First-principles data

Q: What does r2SCAN+D3(BJ)-ATM give for monoclinic SSe3SnZr (No. 8) (+0.8% isotropic strain within the (100) plane)?
A: The volume is 25.9 Å³ per atom.

Q: What does mBEEF give for tetragonal Co3Fe4 (No. 139) (remark: doubtful: it includes the strain energy of another functional's geometry)?
A: The formation energy is -0.23 eV per atom.

Q: What does DD-RSH-CAM give for cubic pyrochlore calcium pyrotantalate?
A: The calculated band gap is 4.56 eV.

Task: estimate the SevenNet-l3i5 (machine-learned potential) result for Pd3In (Pm-3m) (+1.6% uniaxial strain along [111]).
Answer: volume 16.7 Å³ per atom